Within PBE, TaNbO5 in No. 31 (under uniaxial strain of +3% in the [001] direction, other dimensions fixed) (remark: doubtful) is found to have an E_strain of 11.15 meV atom⁻¹.